Formula, Space group, Method, Bulk modulus [GPa]
W3Mo3Al2, R32, EAM (force field), 268
Sr₂NH, P-3m1, r2SCAN, 40
CoPt₃, I4/mmm, MEAM (force field), 256
CaPd₆In₆, Immm, PBEsol, 116
LaYNiCu, F-43m, PBEsol, 76
Ba₂Mg₂BiAsH₂, P2₁/m, r2SCAN, 34
Zr3NiCu2Al3, P-62m, PBEsol, 138
SrCa₂Zn₂, Cmmm, PET-OMAD-S (machine-learned potential), 24
HfSnGe₂O₈, Cmmm, SevenNet-0 (machine-learned potential), 199
Ba₈Pt₃Pd₂, C2/m, PET-OMAD-S (machine-learned potential), 26
CsRbNbCl4Br2, I-4m2, r2SCAN, 13
Hg₄Sr₃ZnO₈, R-3m, PBEsol, 70
ZrPtNi₃Pd, R3m, r2SCAN, 212
Ca2Ir2Al3, C2/m, PBEsol, 82
Mg4IrPtAl2, P-6m2, PET-OMat-S (machine-learned potential), 91
PtGe₂, Fm-3m, MACE-MPA-0 (machine-learned potential), 119
Hf₄MoWSi₄, P4/m, PBEsol, 188
Zr₅Se₄, I4/m, PET-MAD-S 1.6 (machine-learned potential), 75
AuCuIn₂Te₄, I-4, vdW-DF3-opt2, 47
Ti₂RhSi₂, C2/m, PET-OMat-S (machine-learned potential), 162
Ba3RaF8, Pm-3m, PBEsol, 60
Ta₅WMo₄, P4/mmm, EAM (force field), 222
Pd₄Ni₅, I4/mmm, PBEsol, 213
BeAg2Cl4, I-42m, PET-OMAD-S (machine-learned potential), 20